Computed values

formula, space group, system, method, valence band maximum below the vacuum level [eV]
In2AlSb3, P3m1, "(11-20) facet, 9.1 Å film", DFT (PBEsol), 4.70